Calculated properties

[r²SCAN+rVV10] amorphous Ge32S48Te20 (remark: a learned potential made the glass; this method failed its lab check; its conductivities tend to be low): Allen-Feldman thermal conductivity (100 K) = 0.142 W/(m K), Allen-Feldman thermal conductivity (150 K) = 0.156 W/(m K), Allen-Feldman thermal conductivity (200 K) = 0.163 W/(m K), Allen-Feldman thermal conductivity (250 K) = 0.167 W/(m K), Allen-Feldman thermal conductivity (400 K) = 0.172 W/(m K), Allen-Feldman thermal conductivity (500 K) = 0.174 W/(m K)